When BaPd2In2 intermetallic (C2/m) is calculated with DFT (r2SCAN), the interband contribution to ε_2 at 0.5 eV is 60, the interband contribution to ε_2 at 0.75 eV is 39, the interband contribution to ε_2 at 1 eV is 24, the interband contribution to ε_2 at 1.25 eV is 21, the interband contribution to ε_2 at 1.5 eV is 22 and the interband contribution to ε_2 at 2 eV is 12. When NiPdZnGa intermetallic (F-43m) is calculated with DFT (r2SCAN), the interband contribution to ε_2 at 0.5 eV is 17, the interband contribution to ε_2 at 0.75 eV is 5.2, the interband contribution to ε_2 at 1 eV is 3.8, the interband contribution to ε_2 at 1.25 eV is 5.6, the interband contribution to ε_2 at 1.5 eV is 7.6 and the interband contribution to ε_2 at 2 eV is 7.0. We ran DFT (r2SCAN) on Sc3NbAl8 (R3m) and found that its interband contribution to ε_2 at 0.5 eV is 54, its interband contribution to ε_2 at 0.75 eV is 47, its interband contribution to ε_2 at 1 eV is 34, its interband contribution to ε_2 at 1.25 eV is 36, its interband contribution to ε_2 at 1.5 eV is 36 and its interband contribution to ε_2 at 2 eV is 30. When strontium rhodium arsenide (Sr2Rh3As2) (C2/m) is calculated with DFT (r2SCAN), the interband contribution to ε_2 at 3 eV is 10 and the interband contribution to ε_2 at 5 eV is 5.9.